First-principles data

Calculations on a tantalum-on-germanium antisite defect (Ta(Ge)) in GeTa2O6 in Cc, no. 9 with DD-RSH-CAM yield a (3+/2+) triple donor level above the valence band of 1.86 eV, a (3+/2+) triple donor level below the conduction band of 1.99 eV, a (2+/0) transition level above the valence band of 2.81 eV, a (2+/0) transition level below the conduction band of 1.04 eV, a (0/-) acceptor level above the valence band of 3.19 eV and a (0/-) acceptor level below the conduction band of 0.66 eV. Calculations on an oxygen–silicon divacancy (V(O)–V(Si)) in sinoite (disilicon dinitride oxide) with PBE0 (remark: v_O–v_Si(-3) may not be converged) yield a (2-/3-) triple acceptor level above the valence band of 4.59 eV. With HSE06, we obtain for an yttrium substitutional on germanium next to hydrogen in an interstitial position (Y(Ge)–H(i)) in hexagonal germanium dioxide a (+/0) donor level above the valence band of 1.26 eV and a (+/0) donor level below the conduction band of 4.21 eV. Calculations on a tin substitutional on gallium next to a vacancy on the gallium sublattice (Sn(Ga)–V(Ga)) in IGZO in P2/m, no. 10 (an ordered alloy) with HSE06 (remark: the host may rearrange around Sn_Ga–v_Ga(+1)) yield a (+/2-) transition level above the valence band of 1.29 eV and a (+/2-) transition level below the conduction band of 1.69 eV. With r2SCAN+rVV10 with HSE06 band edges, we obtain for iron in an interstitial position (Fe(i)) in zinc-blende indium arsenide in F-43m, no. 216 (remark: further charges may be stable) a (2+/+) double donor level above the valence band of 0.41 eV and a (2+/+) double donor level below the conduction band of 0.02 eV. With HSE06, we obtain for hydrogen in an interstitial position (H(i)) in beta-cadmium diphosphide a (+/-) transition level above the valence band of 1.49 eV and a (+/-) transition level below the conduction band of 0.65 eV. Calculations on a zinc substitutional on indium next to a vacancy on the phosphorus sublattice (Zn(In)–V(P)) in cubic indium phosphide in F-43m, no. 216 with r2SCAN yield a (2+/0) transition level above the valence band of 0.21 eV. Calculations on a calcium substitutional on hafnium next to a lutetium substitutional on hafnium (Ca(Hf)–Lu(Hf)) in monoclinic hafnium oxide in P21/c, no. 14 with PBE0 (remark: the host may rearrange around Ca_Hf–Lu_Hf(+2); the host may rearrange around Ca_Hf–Lu_Hf(+1)) yield a (2+/+) double donor level above the valence band of 0.63 eV. Calculations on Mg on Cu's site in Cu2BeSiSe4 in I-42m with HSE06 yield a (+/0) donor level above the valence band of 1.65 eV, a (+/0) donor level below the conduction band of 0.05 eV, a (0/-) acceptor level above the valence band of 1.66 eV and a (0/-) acceptor level below the conduction band of 0.04 eV. Calculations on a nitrogen substitutional on oxygen (N(O)) in ordered LiTa0.5Nb0.5O3 in R3, no. 146 (site 9b at 0.05 0.7 0.28) with r2SCAN with HSE06 band edges yield a (3+/2+) triple donor level above the valence band of 1.89 eV and a (3+/2+) triple donor level below the conduction band of 3.22 eV. With HSE06, we obtain for Ni on Bi's site in KBiS2 in R-3m a (3+/2+) triple donor level above the valence band of 0.02 eV, a (3+/2+) triple donor level below the conduction band of 2.12 eV, a (2+/-) transition level above the valence band of 0.66 eV and a (2+/-) transition level below the conduction band of 1.48 eV. Calculations on a fluorine substitutional on tellurium (F(Te)) in ordered MgTe0.25Se0.5S0.25 in P-4m2, no. 115 with DD-RSH-CAM yield a (+/0) donor level above the valence band of 2.38 eV, a (+/0) donor level below the conduction band of 1.26 eV, a (0/-) acceptor level above the valence band of 2.78 eV and a (0/-) acceptor level below the conduction band of 0.86 eV. Calculations on O vacancy in brookite TiO2 in Pbca (site 8c at 0.18 0.51 0.35) with HSE06 (remark: further charges may be stable) yield a (2+/+) double donor level above the valence band of 3.85 eV, a (2+/+) double donor level below the conduction band of 0.02 eV, a (+/0) donor level above the valence band of 3.87 eV and a (+/0) donor level below the conduction band of 0.00 eV. With r2SCAN with HSE06 band edges, we obtain for copper in an interstitial position (Cu(i)) in calcium cyanamide in R-3m, no. 166 (remark: further charges may be stable) a (+/-) transition level above the valence band of 3.33 eV and a (+/-) transition level below the conduction band of 1.49 eV. Calculations on a fluorine substitutional on tellurium (F(Te)) in La2Ag2O2TeSe in P4mm, no. 99 with HSE06 (remark: further charges may be stable) yield a (+/-) transition level above the valence band of 0.88 eV and a (+/-) transition level below the conduction band of 1.17 eV. With DD-RSH-CAM, we obtain for a vacancy on the sulfur sublattice (v(S)) in K3VO3S in P21/m, no. 11 (remark: further charges may be stable) a (2+/+) double donor level above the valence band of 0.15 eV, a (2+/+) double donor level below the conduction band of 6.27 eV, a (+/0) donor level above the valence band of 3.85 eV and a (+/0) donor level below the conduction band of 2.56 eV.